First-principles data

formula  symmetry  case  theory  result  observed
LaPdAuSn  P-3m1  -  r2SCAN  volume per atom 23.2 Å³ per atom  -
(XeF2)(IF5)  I4/m  -  r2SCAN+rVV10  elastic modulus c11 37.8 GPa; elastic modulus c12 10.1 GPa; elastic modulus c13 6.8 GPa; elastic modulus c33 37.0 GPa; elastic modulus c44 5.9 GPa; elastic modulus c66 12.1 GPa  -
Ga2GeO5  Pnnm  -  r2SCAN  shear modulus G 62.8 GPa; Young's modulus 163 GPa; lateral contraction ratio ν 0.30; mass per unit volume 4.94 g/cm^3; K 129 GPa; elastic anisotropy index Aᵁ 0.31  density = 4.98 g/cm³
Y2ZnSnGe  Pmmn  Mössbauer hyperfine parameters of 119Sn  r2SCAN  δIS (Sn, rel. to CaSnO3 or SnO2) 1.85 mm/s; tin quadrupole splitting Δ -0.31 mm/s; Vzz(Sn) 3.40 ×10²¹ V/m²; Sn quadrupolar asymmetry parameter ηQ 0.85  -
Ni2AuIn  Fm-3m  -  r2SCAN  real part of the dielectric function at 633 nm -4.0; Im(ε) at 633 nm 12  -
HfPtAu2  Pmmn  -  r2SCAN  density of states at the Fermi level with spin-orbit coupling 0.42 per eV per atom  -
Sr2Al3Sn  R-3m  -  r2SCAN  plasma frequency 4.60 eV; square root of the mean-square Fermi velocity 6.77 ×10⁵ m/s; ρλ 17.3 ×10⁻¹⁶ Ω m²; smallest principal plasma frequency 4.52 eV; maximum plasma frequency 4.64 eV; resistivity scaling figure of merit ρλ for the best axis 17.0 ×10⁻¹⁶ Ω m²  -
MgMn2AuN  P4/mmm  -  r2SCAN  imaginary dielectric function ε2 (interband only) at 3 eV 10; imaginary dielectric function ε2 (interband only) at 5 eV 6.2  -
Sc4AlSnN  Cmcm  -  r2SCAN  imaginary dielectric function ε2 (interband only) at 0.5 eV 16; imaginary dielectric function ε2 (interband only) at 0.75 eV 29; imaginary dielectric function ε2 (interband only) at 1 eV 26; imaginary dielectric function ε2 (interband only) at 1.25 eV 31; imaginary dielectric function ε2 (interband only) at 1.5 eV 25; imaginary dielectric function ε2 (interband only) at 2 eV 14  -
Ba3Ga2As4  C2/c  -  r2SCAN+rVV10  elastic modulus c11 71.7 GPa; elastic modulus c12 19.9 GPa; elastic modulus c13 32.8 GPa; elastic modulus c22 101 GPa; elastic modulus c23 26.0 GPa; elastic modulus c33 58.2 GPa  -
normal spinel MgIn2O4  -  -  r2SCAN  calculated band gap 2.60 eV  -
In2Sn7  P-31m  Mössbauer hyperfine parameters of 119Sn  r2SCAN  mean isomer shift δ with respect to CaSnO3 or SnO2 2.95 mm/s  -
FrKN4  I41/amd  -  r2SCAN  imaginary dielectric function ε2 (interband only) at 0.5 eV 15; imaginary dielectric function ε2 (interband only) at 0.75 eV 6.4; imaginary dielectric function ε2 (interband only) at 1 eV 2.1; imaginary dielectric function ε2 (interband only) at 1.25 eV 0.31; imaginary dielectric function ε2 (interband only) at 1.5 eV 0.05; imaginary dielectric function ε2 (interband only) at 2 eV 0.02  -
TlFe2PdBr8  Cm  -  r2SCAN+U+rVV10  calculated direct gap Eg^dir 0.89 eV; calculated E_gap with SO coupling 0.72 eV  -
NaSbCl2F4  P42/m  -  r2SCAN shifted to the HSE06 gap  long-wavelength index of refraction 1.52; clamped-ion dielectric permittivity ε(∞) 2.32; 589 nm refractive index 1.54; Δn (long-wavelength limit) 0.070; optical anisotropy Δn (589 nm) 0.076; Abbe number Vd 49  -
Cs2NbI5Br  I4mm  -  r2SCAN+rVV10  distance to the convex hull 0.0 meV/atom; atomization energy per atom 3.14 eV/atom; mass per unit volume 4.81 g/cm^3; formation enthalpy with spin-orbit coupling -1.227 eV/atom  -